{"formula": "Sm2Zn(SO4)2(TeO3)2", "sg": "P-1, no. 2", "xc": "r2SCAN", "distance to the next valence band [eV]": 0.34}
{"formula": "C22H24N2O6S", "sg": "P1", "xc": "r2SCAN+rVV10", "distance to the next valence band [eV]": 0.11}
{"formula": "Na2DyTmS4", "sg": "P2/m, no. 10", "xc": "r2SCAN", "distance to the next valence band [eV]": 0.00}
{"formula": "Tl2AgIn3F12", "sg": "R-3m, no. 166", "xc": "r2SCAN", "distance to the next valence band [eV]": 0.00}
{"formula": "Sb2SeSI2", "sg": "Pm, no. 6", "xc": "r2SCAN+rVV10", "distance to the next valence band [eV]": 0.36}
{"formula": "BaSrTe4", "sg": "P4/nbm", "xc": "r2SCAN+rVV10", "distance to the next valence band [eV]": 0.27}
{"formula": "K3NdAs2S8", "sg": "C2/c, no. 15", "xc": "r2SCAN+rVV10", "distance to the next valence band [eV]": 0.16}
{"formula": "NaSrYH6", "sg": "P3, no. 143", "xc": "r2SCAN", "distance to the next valence band [eV]": 0.14}
{"formula": "C3H12N12O3", "sg": "P-1, no. 2", "xc": "r2SCAN+rVV10", "distance to the next valence band [eV]": 0.00}
{"formula": "Fr2ThF6", "sg": "Immm, no. 71", "xc": "r2SCAN", "distance to the next valence band [eV]": 0.00}
{"formula": "C9H6BrNO2", "sg": "P21/c", "xc": "r2SCAN+rVV10", "distance to the next valence band [eV]": 0.00}
{"formula": "C24H20N2O6", "sg": "P-1, no. 2", "xc": "r2SCAN+rVV10", "distance to the next valence band [eV]": 0.03}
{"formula": "K2CuAuBr6", "sg": "I4/mmm", "xc": "r2SCAN+rVV10", "distance to the next valence band [eV]": 0.82}
{"formula": "Ca2SnO2Se2", "sg": "C2/m, no. 12", "xc": "r2SCAN", "distance to the next valence band [eV]": 0.28}
{"formula": "K2Pb(SO4)2", "sg": "R-3m, no. 166", "xc": "r2SCAN", "distance to the next valence band [eV]": 0.24}
{"formula": "NaCl-type BaPo", "xc": "r2SCAN+rVV10", "distance to the next valence band [eV]": 0.00}
{"formula": "SrYbI4", "sg": "P2/m, no. 10", "xc": "r2SCAN+rVV10", "distance to the next valence band [eV]": 0.00}
{"formula": "Ba2SiP4-oP56", "xc": "r2SCAN+rVV10", "distance to the next valence band [eV]": 0.00}
{"formula": "C16H16Br2O4S2", "sg": "C2/c", "xc": "r2SCAN+rVV10", "distance to the next valence band [eV]": 0.00}
{"formula": "CaAs2S4", "sg": "P1, no. 1", "xc": "r2SCAN+rVV10", "distance to the next valence band [eV]": 0.39}
{"formula": "Ba2ZnP2", "sg": "Cmc2_1, no. 36", "xc": "r2SCAN+rVV10", "distance to the next valence band [eV]": 0.41}
{"formula": "Mg2(BO3)F", "sg": "Pnma, no. 62", "xc": "r2SCAN", "distance to the next valence band [eV]": 0.00}
{"formula": "KHg3F7", "sg": "C2/m", "xc": "r2SCAN", "distance to the next valence band [eV]": 0.19}
{"formula": "BaEr2S4", "sg": "Pnma, no. 62", "xc": "r2SCAN", "distance to the next valence band [eV]": 0.00}
{"formula": "Cs3NiH5", "sg": "P4/mbm, no. 127", "xc": "r2SCAN", "distance to the next valence band [eV]": 0.00}
{"formula": "Cs2PbBe2Se4", "sg": "C2/m, no. 12", "xc": "r2SCAN+rVV10", "distance to the next valence band [eV]": 0.53}
{"formula": "KLi2Bi3S6", "sg": "C2/m", "xc": "r2SCAN", "distance to the next valence band [eV]": 0.27}
{"formula": "CaLaO(BO3)", "sg": "Pnma, no. 62", "xc": "r2SCAN", "distance to the next valence band [eV]": 0.12}
{"formula": "ordered AgBiSe0.5S1.5", "sg": "Imm2, no. 44", "xc": "r2SCAN", "distance to the next valence band [eV]": 0.06}
{"formula": "MgAlO(PO4)", "sg": "P2_1/c, no. 14", "xc": "r2SCAN", "distance to the next valence band [eV]": 0.00}
{"formula": "NaYF4", "sg": "P4/mmm, no. 123", "xc": "r2SCAN", "distance to the next valence band [eV]": 0.12}
{"formula": "ordered ZnSnSb0.5As1.5", "sg": "C2, no. 5", "xc": "r2SCAN+rVV10", "distance to the next valence band [eV]": 0.02}